Simulation summary

## trigonal Cd<sub>3</sub>PbSTe<sub>3</sub> (P3m1, no. 156)
r²SCAN+SOC results
calculated band gap: 0.5 eV

## tetragonal MoNb<sub>2</sub>Ru<sub>3</sub> (P4/mmm, no. 123)
BEEF-vdW results
calculated band gap: 0.0 eV